Computed values

1. Sc4PtIr3 in I4/mmm: vdW-DF N(E) within ~0.2 eV of EF 0.377 states/eV per atom
2. Ag2Sb in C2/c, No. 15: LDA N(E) within ~0.2 eV of EF 0.446 states/eV per atom
3. VFeF6 in R-3, No. 148, (0001) in-plane biaxial strain of +1%: optB88-vdW N(E) within ~0.2 eV of EF 0.597 states/eV per atom, spin polarization P close to the Fermi level -100 %, largest on-site spin moment 3.852 Bohr magnetons
4. LuTi2Ga4 in I4/mmm, +3.6% uniaxial strain along [001]: HSE12+SOC N(E) within ~0.2 eV of EF 0.439 states/eV per atom, ΔE vs. the undeformed cell 9.487 meV/atom, longitudinal stress in uniaxial tension (+) or compression (−) 4.946 GPa
5. ordered GaSb0.75P0.25 in P-43m, No. 215: WC N(E) within ~0.2 eV of EF 0.038 states/eV per atom
6. LaAu2AgZn2 in P-3m1: rSCAN N(E) within ~0.2 eV of EF 0.523 states/eV per atom
7. Cu5S2SeTe2 in R3m, No. 160: optB86b-vdW N(E) within ~0.2 eV of EF 0.757 states/eV per atom
8. Ge7C in Amm2, No. 38, (001) in-plane biaxial strain of +0.8%: r2SCAN N(E) within ~0.2 eV of EF 0.101 states/eV per atom, ΔE vs. the undeformed cell 1.191 meV/atom, mean in-plane stress (negative in compression) 1.181 GPa